| Formula | Symmetry | System | Functional | Remark | Result |
|---|---|---|---|---|---|
| CuTa | Pm-3m | - | r2SCAN | - | volume per atom 14.9 A^3/atom |
| F4MnZn | Pnc2 | - | r2SCAN | not the ground state | net magnetization 0.83 μB/atom |
| Co4MoTi5 | P4/mmm | - | r2SCAN | - | D(E) averaged from about 0.2 eV below to about 0.2 eV above E_F 0.988 states/eV per atom |
| Al3CuIn2Se8 | P-4 | - | evGW0@r2SCAN | doubtful: the result may have an error that comes from the set-up or the analysis | absorption edge at α = 10 μm⁻¹ 3.232 eV |
| B3GaN2P2 | - | nanosheet, uniaxial ΔL/L_0 = -1% along the in-plane direction orthogonal to a shortest lattice vector | LDA | - | EA 3.87 eV |
| CdHg4SeTe4 | Imm2 | (001) in-plane biaxial strain of -3%, no out-of-plane cell relaxation | rev-vdW-DF2 | - | calculated VBM–CBM gap 0.00 eV |
| BaBrLaO2 | I4mm | - | PBEsol | - | formation energy from the elements -3.01 eV per atom |
| AlInS4Sr | P4/nbm | - | PBEsol | - | conduction-band effective mass 0.32 m₀ |
| Pb3Ti5 | P6_3/mcm | +1.2% [0001] uniaxial strain | PET-OMat-S (machine-learned potential) | - | volume per atom 20.5 A^3/atom |
| Ga2SeTe2 | Imm2 | +1.5% [100] uniaxial strain | PBEsol | - | volume per atom 29.1 A^3/atom |
| NiPSbZr2 | P6_3/mmc | (0001)-plane biaxial strain: +3.6% | r2SCAN | - | lattice parameter along the a axis 3.979 Å; length of lattice vector c 13.77 Å; density 6.927 g/cm3; mean nearest-neighbour distance 2.634 Å; shortest center-to-vertex distance in the Sb coordination polyhedron 2.910 Å; maximum distance from Sb to its first-shell neighbors 2.910 Å |
| KScS2 | P63/mmc | - | HSE06 | - | calculated minimum direct band gap 3.701 eV; hole effective mass (harmonic mean over directions) 0.569 m₀ |